Computed values

We ran HSEsol on tetragonal Cs₂N₃Br (space group P4/mbm, no. 127) (remark: doubtful) and found that its hole mass (harmonic mean over directions) is 3.843 m_e.